alpha-alumina [R-3c, No. 167], tungsten interstitial, charge +2, spin 1, about S6 symmetry, nucleus: O with 4 Al at 1.86 to 1.97 Å, 4.26 Å from the atom with the most spin, mean of 6 alike by PBEsol on HSE06 geometries -> isotropic ¹⁷O hyperfine coupling a -0.73 MHz, axial ¹⁷O hyperfine coupling b (A∥ = a + 2b) -0.27 MHz, quadrupole coupling eQVzz/h of ¹⁷O 2.08 MHz, net spin on the atom (in its Voronoi cell) 0.002 electrons
m-zirconia, substitutional cobalt on the zirconium site, charge -2, spin 3/2, about C1 symmetry, nucleus: O with 2 Zr at 1.97 to 2.09 Å and 1 Co at 2.06 Å, 2.06 Å from the atom with the most spin by HSE06 -> isotropic ¹⁷O hyperfine coupling a -12.6 MHz, axial ¹⁷O hyperfine coupling b (A∥ = a + 2b) -2.28 MHz, quadrupole coupling eQVzz/h of ¹⁷O 0.53 MHz, field-gradient asymmetry η 0.70, net spin on the atom (in its Voronoi cell) 0.040 electrons, net s spin on the atom (in its PAW sphere) 0.004 electrons
HfO2 (hafnium oxide) [Pca2_1, No. 29], substitutional titanium on the hafnium site, charge +1, spin 1/2, about C1 symmetry, nucleus: O with 3 Hf at 2.02 to 2.19 Å, 5.06 Å from the atom with the most spin by DD-PBE0 on HSE06 geometries (remark: a lower, rearranged state exists; the electron may be partly the host's own) -> isotropic ¹⁷O hyperfine coupling a -2.47 MHz, axial ¹⁷O hyperfine coupling b (A∥ = a + 2b) -2.89 MHz, quadrupole coupling eQVzz/h of ¹⁷O 1.82 MHz, net spin on the atom (in its Voronoi cell) 0.016 electrons
ordered Hf0.5Zr0.5O2 [Pc, No. 7], complex formed by substitutional strontium on the hafnium site and substitutional magnesium on the hafnium site, polar orthorhombic phase, Hf and Zr in alternate (001) planes, charge -1, spin 1/2, about C1 symmetry, nucleus: O with 1 O at 1.33 Å, 1 Mg at 2.04 Å, 1 Sr at 2.42 Å and 1 Zr at 2.50 Å, 1.33 Å from the atom with the most spin by DD-PBE0 on HSE06 geometries (remark: this charge is never the stable one) -> isotropic ¹⁷O hyperfine coupling a -37.3 MHz, axial ¹⁷O hyperfine coupling b (A∥ = a + 2b) -80.1 MHz, net spin on the atom (in its Voronoi cell) 0.437 electrons
alpha-quartz germanium dioxide, complex formed by a hydrogen interstitial and substitutional aluminum on the germanium site, charge +1, spin 1/2, about C1 symmetry, nucleus: O with 1 Al at 1.69 Å and 1 Ge at 1.73 Å, 2.8 Å from the atom with the most spin by HSE06 (remark: HSE06, which gave the structure, may spread the hole too far) -> isotropic ¹⁷O hyperfine coupling a -2.42 MHz, axial ¹⁷O hyperfine coupling b (A∥ = a + 2b) -8.09 MHz, quadrupole coupling eQVzz/h of ¹⁷O -5.53 MHz, field-gradient asymmetry η 0.33, net spin on the atom (in its Voronoi cell) 0.046 electrons, net s spin on the atom (in its PAW sphere) 0.001 electrons
MgO (magnesium oxide), complex formed by substitutional fluorine on the oxygen site and substitutional boron on the magnesium site, charge -1, spin 1/2, about Cs symmetry, nucleus: O with 1 B at 1.41 Å and 5 Mg at 2.01 to 2.42 Å, 1.41 Å from the atom with the most spin by r²SCAN on HSE06 geometries (remark: in a test radical the isotropic part was over 25% off the all-electron value) -> isotropic ¹⁷O hyperfine coupling a -24.9 MHz, axial ¹⁷O hyperfine coupling b (A∥ = a + 2b) -14.7 MHz
α-quartz SiO2 [P3221], Hf on Si's site next to interstitial Cu, charge +2, spin 1/2, about C1 symmetry, nucleus: O with 2 Si at 1.65 to 1.66 Å and 1 Cu at 2.24 Å, 2.24 Å from the atom with the most spin by DD-PBE0 on HSE06 geometries -> isotropic ¹⁷O hyperfine coupling a -17.5 MHz, axial ¹⁷O hyperfine coupling b (A∥ = a + 2b) -4.56 MHz, net spin on the atom (in its Voronoi cell) 0.020 electrons
Si2N2O (disilicon dinitride oxide) [Cmc2_1, No. 36], substitutional cobalt on the silicon site, charge -2, spin 3/2, about C1 symmetry, nucleus: O with 1 Si at 1.56 Å and 1 Co at 1.87 Å, 1.87 Å from the atom with the most spin by HSE06 -> isotropic ¹⁷O hyperfine coupling a -14.5 MHz, axial ¹⁷O hyperfine coupling b (A∥ = a + 2b) -1.98 MHz, quadrupole coupling eQVzz/h of ¹⁷O -2.53 MHz, field-gradient asymmetry η 0.28, net spin on the atom (in its Voronoi cell) 0.076 electrons, net s spin on the atom (in its PAW sphere) 0.005 electrons
cassiterite (tin dioxide), complex formed by substitutional zinc on the tin site and substitutional niobium on the tin site, charge +1, spin 1, about C1 symmetry, nucleus: O with 2 Sn at 2.20 to 2.21 Å and 1 Zn at 2.22 Å, 2.88 Å from the atom with the most spin by DD-PBE0 on HSE06 geometries -> isotropic ¹⁷O hyperfine coupling a -25.1 MHz, axial ¹⁷O hyperfine coupling b (A∥ = a + 2b) -66.7 MHz, quadrupole coupling eQVzz/h of ¹⁷O -13.7 MHz, net spin on the atom (in its Voronoi cell) 0.930 electrons
rutile titanium dioxide [P4_2/mnm, No. 136], substitutional rhodium on the titanium site, charge +2, spin 3/2, about C2 symmetry, nucleus: O with 1 Rh at 1.82 Å and 2 Ti at 2.19 to 2.20 Å, 1.82 Å from the atom with the most spin, mean of 2 alike by PBEsol on HSE06 geometries (remark: the ground state is unsure) -> isotropic ¹⁷O hyperfine coupling a -5.58 MHz, axial ¹⁷O hyperfine coupling b (A∥ = a + 2b) -13.1 MHz, quadrupole coupling eQVzz/h of ¹⁷O 1.69 MHz, net spin on the atom (in its Voronoi cell) 0.501 electrons
β-Ga2O3 [C2/m], Mg on Ga's site next to interstitial Ga, charge +1, spin 1/2, on the Ga site with 6 O at a mean 2.00 Å, about C1 symmetry, nucleus: O with 3 Ga at 1.85 to 1.97 Å, 2.94 Å from the atom with the most spin by r²SCAN on HSE06 geometries (remark: this charge is never the stable one; in a test radical the isotropic part was over 25% off the all-electron value) -> isotropic ¹⁷O hyperfine coupling a -86.3 MHz, axial ¹⁷O hyperfine coupling b (A∥ = a + 2b) -12.4 MHz
HfSiO4 (hafnium silicate) [I4_1/amd, No. 141], complex formed by substitutional nitrogen on the oxygen site and substitutional boron on the silicon site, charge -1, spin 1/2, about Cs symmetry, nucleus: O with 1 Si at 1.62 Å and 2 Hf at 2.11 to 2.25 Å, 2.86 Å from the atom with the most spin, mean of 2 alike by PBEsol on HSE06 geometries -> isotropic ¹⁷O hyperfine coupling a -1.90 MHz, axial ¹⁷O hyperfine coupling b (A∥ = a + 2b) -1.85 MHz, net spin on the atom (in its Voronoi cell) 0.010 electrons
InGaZnO4 (IGZO) [P2/m, No. 10], complex formed by substitutional lithium on the zinc site and substitutional lithium on the zinc site, Ga and Zn ordered in rows, charge -1, spin 1/2, about Cs symmetry, nucleus: O with 1 Li at 1.95 Å and 3 In at 2.12 to 2.14 Å, 2.87 Å from the atom with the most spin, mean of 2 alike by r²SCAN on HSE06 geometries (remark: in a test radical the isotropic part was over 25% off the all-electron value) -> isotropic ¹⁷O hyperfine coupling a -5.92 MHz, axial ¹⁷O hyperfine coupling b (A∥ = a + 2b) -5.58 MHz
bixbyite In2O3 [Ia-3], Hf on In's site next to interstitial F, charge +1, spin 1/2, on the In site with 6 O at a mean 2.19 Å, about C1 symmetry, nucleus: O with 4 In at 2.13 to 2.23 Å, 2.62 Å from the atom with the most spin by HSE06 (remark: a lower, rearranged state exists) -> isotropic ¹⁷O hyperfine coupling a -11.4 MHz, axial ¹⁷O hyperfine coupling b (A∥ = a + 2b) -12.0 MHz, quadrupole coupling eQVzz/h of ¹⁷O -1.14 MHz, field-gradient asymmetry η 0.86, net spin on the atom (in its Voronoi cell) 0.066 electrons, net s spin on the atom (in its PAW sphere) 0.002 electrons
hexagonal La2O3 [P-3m1], vacancy of O next to interstitial H, charge -3, spin 1, on the O site with 4 La at a mean 2.39 Å, about C3v symmetry, nucleus: O with 4 La at 2.30 to 2.50 Å, 2.5 Å from the atom with the most spin, mean of 3 alike by HSE06 (remark: not fully relaxed) -> isotropic ¹⁷O hyperfine coupling a -1.70 MHz, axial ¹⁷O hyperfine coupling b (A∥ = a + 2b) -1.45 MHz, quadrupole coupling eQVzz/h of ¹⁷O -1.39 MHz, field-gradient asymmetry η 0.72, net spin on the atom (in its Voronoi cell) 0.107 electrons, net s spin on the atom (in its PAW sphere) 0.001 electrons
ZrSiO4 (zirconium silicate) [I4_1/amd, No. 141], oxygen divacancy, charge -3, spin 1/2, about C1 symmetry, nucleus: O with 1 Si at 1.61 Å and 2 Zr at 2.18 to 2.42 Å, 3.73 Å from the atom with the most spin by PBEsol on HSE06 geometries -> isotropic ¹⁷O hyperfine coupling a -4.93 MHz, axial ¹⁷O hyperfine coupling b (A∥ = a + 2b) -0.93 MHz, net spin on the atom (in its Voronoi cell) 0.018 electrons
cubic Y2O3 [Ia-3], Zr on Y's site next to a vacancy of O, charge 0, spin 1/2, on the Y site with 6 O at a mean 2.28 Å, about C1 symmetry, nucleus: O with 4 Y at 2.26 to 2.31 Å, 5.73 Å from the atom with the most spin by DD-PBE0 on HSE06 geometries -> isotropic ¹⁷O hyperfine coupling a -7.77 MHz, axial ¹⁷O hyperfine coupling b (A∥ = a + 2b) -1.42 MHz, quadrupole coupling eQVzz/h of ¹⁷O -0.78 MHz, net spin on the atom (in its Voronoi cell) 0.028 electrons